First-principles data

According to HSE06 hybrid DFT, LuWN3 (C2/c, #15) has a heat of formation of -1.04 eV/atom. According to HSE12, CrTiZrN3 (110) (I4mm, #107) (6.5 Å film) has a largest local spin magnetic moment μ_spin of 3.184 Bohr magnetons.